α-cristobalite SiO$_2$(101) slab bearing 4.9 single silanols (≡Si-OH) per square nanometer of surface, band of the rock of CH3 bonded to N (mixed with the antisymmetric N-C stretch of CH3 bonded to N; the 4th highest in wavenumber of 4 such; 4 modes per cell) at the reacting site after the step O-H* + SiMe2(NMe2)2 → O-SiMe(NMe2)2* + CH4, slab model with a cell area of 1.6 nm²; r2SCAN+rVV10 (remark: not checked against measurements; the product may have lower forms); surface-normal component of the infrared intensity per cell: 72 km/mol
amorphous InGaZnO4 with 6.9 OH per nm², band of the antisymmetric Zn-O stretch of O bonded to Hf and two Zn (one mode per cell) at the reacting site before the step O-HfCl3* + H2O → O-HfCl2(OH)* + HCl (earlier: HfCl4 binds at O-H and loses Cl as HCl), 1.2 nm² cell; DFT-PBEsol (remark: not checked against measurements; one small patch, and a learned potential made the glass; other bonds also changed, which the equation doesn't show; rough, from few k-points); sum of the two in-plane components of the infrared intensity per cell: 64 km/mol
hydroxylated ($\bar{1}$11)-oriented monoclinic HfO$_2$ surface with 2.3 × 10¹⁴ terminal and 2.3 × 10¹⁴ bridging OH per cm², band of the O-H stretch of OH bonded to Hf (one mode per cell) at the reacting site before the step O-H* + MoF6 → O-MoF5* + HF, slab model with a cell area of 1.3 nm²; DFT-PBEsol (remark: not checked against measurements; other bonds also changed, which the equation doesn't show); surface-normal component of the infrared intensity per cell: 11 km/mol
hydroxylated monoclinic ZrO2(001), with 7.5 bridging OH per nm², band of the O-H stretch of weakly hydrogen-bonded OH bonded to two Zr (2 modes per cell) at the reacting site after the step O-H* + HfCl4 → O-HfCl3* + HCl, 1.1 nm² cell; r2SCAN+rVV10 (remark: not checked against measurements; the product may have lower forms); surface-normal component of the infrared intensity per cell: 71 km/mol
amorphous Si3N4 with 4.3 NH2 and 4.3 NH per nm², band of the scissor of NH2 bonded to Si (mixed with the scissor of NH2 bonded to Hf and Si; 3 modes per cell) at the reacting site after the step N-H* + HfCl4 → N-HfCl3* + HCl, 1.2 nm² cell; DFT-PBEsol (remark: not checked against measurements; one small patch, and a learned potential made the glass; the product may have lower forms); surface-normal component of the infrared intensity per cell: 42 km/mol
otherwise H-covered Ge(110), band of the Ge-H stretch of GeH bonded to three Ge (one mode per cell) beside the reacting site before the step AsH3(g) → AsH2* + H* (at two bonded surface atoms (bare Ge and bare Ge)), 1.4 nm² cell; rev-vdW-DF2 (remark: not checked against measurements); surface-normal component of the infrared intensity per cell: 15 km/mol
Si(111), with one OH on each top Si atom, band of the O-H stretch of weakly hydrogen-bonded OH bonded to Si (one mode per cell) at the reacting site after the step O-H* + HfCl4 → O-HfCl3* + HCl, 1.2 nm² cell; DFT-PBEsol (remark: not checked against measurements; an idealized termination; the product may have lower forms); surface-normal component of the infrared intensity per cell: 170 km/mol
bare Ru(0001), band of the rock of CH3 bonded to Ru and Si (the 2nd highest in wavenumber of 3 such; one mode per cell) at the reacting site before the step Cl* + SiMe3* → SiMe3Cl (earlier: SiMe3Cl dissociates at its bond to Cl), 1.0 nm² cell; DFT-PBEsol (remark: not checked against measurements); surface-normal component of the infrared intensity per cell: 0.0 km/mol